We ran PBE+D3(BJ) on InBi3Te3 (R3m) (+3% biaxial strain in the (0001) plane) and found that its E(ε) − E(0) is 4.262 meV/atom and its ⟨σ∥⟩ (tension positive) is 0.545 GPa.
When GaScO3 (C2/m) (+3.38% shear, axes [001] and [010]) is calculated with PBEsol, the E(ε) − E(0) is 2.466 meV/atom and the shear stress τ is 1.974 GPa.
We ran PET-OMat-S (machine-learned potential) on Ni8CoFe2Mn (Pmm2) ([010] axis strained by +2.4%, remaining dimensions unchanged) and found that its E(ε) − E(0) is 5.017 meV/atom and its tension-positive uniaxial stress is 5.952 GPa.
When ordered Si0.5Sn0.5 (P3m1) ((0001) plane strained biaxially by -1.5%) is calculated with PBE, the E(ε) − E(0) is 5.504 meV/atom and the ⟨σ∥⟩ (tension positive) is -2.158 GPa.